First-principles data

We ran PET-OMAD-S (machine-learned potential) on the Al3GaLa (100) surface in I4mm (4.3 Å film) and found that its surface energy σ is 0.89 J/m^2. We ran HSE06 on the (100) surface of PdZn3 in I4/mmm (5.7 Å film) (remark: doubtful: it includes the strain energy of another functional's geometry) and found that its surface energy σ is 1.16 J/m^2. We ran r²SCAN on the AgAuCa4N2 (010) surface in Amm2 (8.8 Å film) and found that its surface energy σ is 1.18 J/m^2. We ran r2SCAN+SOC on the (11-20) surface of La2IrAg in R-3m (4.2 Å film) and found that its surface energy σ is 0.89 J/m^2. We ran r²SCAN on the (110) surface of TiNbSi4 in F222 (6.2 Å film) (remark: doubtful: it includes the strain energy of another functional's geometry) and found that its surface energy σ is 2.51 J/m^2. When the MoTa7 (100) surface in I4/mmm (11.5 Å film) is calculated with HSE06 (remark: doubtful: it includes the strain energy of another functional's geometry), the surface energy σ is 2.66 J/m^2. We ran PBEsol on the (11-20) surface of InBi in P-6m2 (5.1 Å film) and found that its surface energy σ is 0.41 J/m^2. When the Sn2Au3 (010) surface in Fdd2 (7.0 Å film) is calculated with r²SCAN, the surface energy σ is 0.54 J/m^2. When the AuFe2Zr3 (101) surface in P4/mmm (11.8 Å film) is calculated with PBEsol, the surface energy σ is 2.13 J/m^2. When the Cu2HfSc3 (110) surface in P4/mmm (6.8 Å film) is calculated with vdW-DF (remark: doubtful: it includes the strain energy of another functional's geometry), the surface energy σ is 1.46 J/m^2. We ran r²SCAN on the Ru5Nb2Ti3 (101) surface in P4/mmm (6.0 Å film) and found that its surface energy σ is 2.92 J/m^2. When the ZnCuRhHf (110) surface in F-43m (6.6 Å film) is calculated with r²SCAN, the surface energy σ is 1.70 J/m^2. When the TaWAs3 (001) surface in C2/m (8.0 Å film) is calculated with PET-OMat-S (machine-learned potential), the surface energy σ is 1.07 J/m^2. We ran WC on the (11-20) surface of MgCd2ZnS4 in R3m (10.0 Å film) (remark: doubtful: it includes the strain energy of another functional's geometry) and found that its surface energy σ is 0.51 J/m^2. We ran LDA on the KGeO6I (11-20) surface in P312 (7.6 Å film) (remark: doubtful: it includes the strain energy of another functional's geometry) and found that its surface energy σ is 1.14 J/m^2. We ran r2SCAN+SOC on the (100) surface of Au3Cu7 in C2/m (13.3 Å film) (remark: doubtful: it includes the strain energy of another functional's geometry) and found that its surface energy σ is 1.47 J/m^2. We ran MS-PBEl on the Y2SiS (110) surface in I4_1/amd (9.9 Å film) (remark: doubtful: it includes the strain energy of another functional's geometry) and found that its surface energy σ is 1.33 J/m^2. When the PdCsBr3 (010) surface in C2/m (5.4 Å film) is calculated with rev-vdW-DF2 (remark: doubtful: it includes the strain energy of another functional's geometry), the surface energy σ is 0.13 J/m^2. We ran HSE12s on the MgBa2As2 (100) surface in Cmc2_1 (6.8 Å film) (remark: doubtful: it includes the strain energy of another functional's geometry) and found that its surface energy σ is 0.84 J/m^2. We ran PBEsol on the CaSr2BN3 (110) surface in P4/mmm (13.0 Å film) and found that its surface energy σ is 0.52 J/m^2. We ran r2SCAN+D3(BJ) on the GaAg2Ca (10-10) surface in R-3m (3.9 Å film) and found that its surface energy σ is 1.06 J/m^2. We ran r2SCAN+D3(BJ) on the (11-20) surface of HgGaSbTe in R3m (6.6 Å film) and found that its surface energy σ is 0.44 J/m^2. When the (110) surface of Cu2HgSiSe2Te2 in Fmm2 (11.8 Å film) is calculated with r²SCAN, the surface energy σ is 0.45 J/m^2. When the (10-10) surface of NiIn6Bi2 in P-62m (20.6 Å film) is calculated with LDA (remark: doubtful: it includes the strain energy of another functional's geometry), the surface energy σ is 0.46 J/m^2.